DFT results

Compound  Space group  System  Theory  Result
HfSnSe4  P21/m  sheet, 1 layer  HSEsol  computed smallest direct gap 1.745 eV
Y3PtAg2  P4/mmm  -  DFT (PBEsol)  volume per atom 22.1 Å3/atom
HgBiAs  P3m1  (11-20) surface, 10.2 Å film  DFT-LDA  ionization potential 4.61 eV
SbTbZr (100) surface  #139  4.2 Å film  SevenNet-0 (machine-learned potential)  E_surf 1.04 J m-2
BaCuMg (101) surface  #129  7.8 Å film  HSE06 hybrid DFT  computed electronic band gap 0.00 eV
H2O3V  #15  -  rVV10  maximum spin magnetic moment on a single atom 0.762 Bohr magnetons
SrCaO2  P4/mmm  -  HSE06 hybrid DFT  volume per atom 15.6 Å3/atom
HgK2P2Rb2  #166  Ag_{Hg} defect, 1 in 4  r²SCAN+rVV10  total spin magnetic moment of the cell 1 Bohr magnetons; maximum spin magnetic moment on a single atom 0.203 Bohr magnetons